- B1 PbSe, substitutional Bi impurity at the Se site: HSE06 nearest-neighbour Bi–Pb distance, charge state -1 3.10 Å, displacement of Bi from the lattice site in charge state -1 0.01 Å